Computed values

According to DFT-HSE06, a Zr vacancy (V_Zr) in monoclinic ZrO2 (charge -1, spin 1/2, about C1 symmetry, nucleus: Zr with 7 O at 1.92 to 2.75 Å, 2.75 Å from the atom with the most spin) (remark: the state is in doubt; the isotropic part lacks core polarization) has an axial ⁹¹Zr hyperfine coupling b (A∥ = a + 2b) of 0.09 MHz.